- amorphous LaAlO3, reaction La-O + H2 → La-H + H-O of one molecule with one La-O bond, at one 2.64 Å bond picked as typical, with the attacked La bonded to 7 O, and the leaving O to 2 Al and 1 La at angles of 92° and 113° to the bond, before the molecule comes: r²SCAN+rVV10 (remark: a learned potential made the glass) net atomic charge on the attacked La (Bader) 2.14 e, AIM charge on the departing oxygen atom -1.63 e